optB88-vdW//r²SCAN+rVV10 run on bare ruthenium(0001), reaction Ru(dmpd)2 → C14H21Ru* + H* (by C-H scission; Ru(dmpd)2 = bis(2,4-dimethylpentadienyl)ruthenium) at a full inhibitor layer of (dimethylamino)trimethylsilane (bound by SiMe3(NMe2) → SiC5H14N* + ½ H2; 1.9 per nm²), 1.57 nm² cell (remark: not checked against measurements; an unconfirmed saddle; the inhibitors move aside, over an unknown barrier) finished: E_a from the adsorbed state = 1.70 eV
r²SCAN+rVV10 run on silicon (100) surface, 2×1 dimer reconstruction, with one chlorine atom on each dimer atom, reaction Cl* + HfCp(NMe2)3 → NMe2* + Hf(C5H5)Cl(NMe2)2 (HfCp(NMe2)3 = (cyclopentadienyl)tris(dimethylamido)hafnium), 1.18 nm² cell (remark: this method missed its lab check on barriers; a lower path may exist; an electron probably moves on adsorption) finished: E_a from the adsorbed state = 1.29 eV
r²SCAN+rVV10 run on W-terminated WC(0001), bare, reaction Hf(NMe2)4 → C8H23HfN4* + H* (by C-H scission; Hf(NMe2)4 = tetrakis(dimethylamido)hafnium) at a full inhibitor layer of aniline (bound by aniline → C6H6N* + ½ H2; 3.4 per nm²), 0.88 nm² cell (remark: not checked against measurements; crowded by its periodic images; from a constrained structure, not a true saddle; the layer has a lower form) finished: E_a from the adsorbed state = 2.28 eV
rev-vdW-DF2//r²SCAN+rVV10 run on wurtzite ZnO(0001) surface hydroxylated with 5.6 OH/nm² at bridging sites, reaction Ru(dmbd)(CO)3 → RuC9H10O3* (in which the surface's O-H bond parts; Ru(dmbd)(CO)3 = tricarbonyl(2,3-dimethylbutadiene)ruthenium), 1.08 nm² cell (remark: r2SCAN+rVV10 missed its lab check on barriers; a lower, reacted state exists; the polar slab has an unscreened field) finished: E_a from the adsorbed state = 0.56 eV
r²SCAN+rVV10 run on a-Al2O3 with a surface OH coverage of 7.2 per nm², reaction [C6H5N]H* + ZnEt2 → [C6H5N]ZnEt* + C2H6 (ZnEt2 = diethylzinc) at a full inhibitor layer of aniline (bound by aniline + OH* → C6H6N* + H2O; 4.5 per nm²), less one molecule per cell,, 1.11 nm² cell (remark: not checked against measurements; an unconfirmed saddle; crowded by its periodic images; one patch of a glass that a learned potential made; the slab has a lower form) finished: E_a from the adsorbed state = 1.41 eV
r²SCAN+rVV10 run on amorphous SiO2 bearing 4.1 fluorine atoms per square nanometer, reaction F* + MoOCl4 → Cl* + MoOFCl3, 1.45 nm² cell (remark: this method missed its lab check on barriers; a higher saddle may lie on the way; one patch of a glass that a learned potential made; the slab has a lower form) finished: E_a from the adsorbed state = 1.28 eV, ΔE‡ relative to the separated reactants = 0.58 eV
optB88-vdW//r²SCAN+rVV10 run on bare Co(0001), reaction C5H7O2* + H2O → Hacac + OH* at a full inhibitor layer of acetylacetone (enol) (bound by Hacac → C5H7O2* + ½ H2; 2.7 per nm²), 1.47 nm² cell (remark: r2SCAN+rVV10 missed its lab check on layers' densities and losses; a higher saddle may lie on the way) finished: E_a from the adsorbed state = 0.80 eV, ΔE‡ relative to the separated reactants = 0.45 eV
optB88-vdW//r²SCAN+rVV10 run on bare copper(111), reaction Hf(MeCp)2Me2 → Hf(MeCp)Me2* + MeCp* (Hf(MeCp)2Me2 = dimethylbis(methylcyclopentadienyl)hafnium), 1.48 nm² cell (remark: r2SCAN+rVV10 missed its lab check on barriers; the saddle may be that of another motion) finished: E_a from the adsorbed state = 1.48 eV, ΔE‡ relative to the separated reactants = 0.46 eV